A neutral N vacancy in orthorhombic LuWN2 (Pnma) was studied in r²SCAN, where its change in total supercell magnetisation on introducing a vacancy equals 0.00 Bohr magnetons.
Within HSE06, a neutral O vacancy in monoclinic Ga4ZrO8 (C2/m) is found to have a change in total supercell magnetisation on introducing a vacancy of 0.00 Bohr magnetons.
Within r2SCAN+rVV10, a neutral Ag vacancy in monoclinic AgGaTeS (Cc) is found to have a change in total supercell magnetisation on introducing a vacancy of 0.00 Bohr magnetons.
Within r²SCAN, a neutral S vacancy in tetragonal AgPd2PtS4 (P42/m) is found to have a change in total supercell magnetisation on introducing a vacancy of 0.00 Bohr magnetons.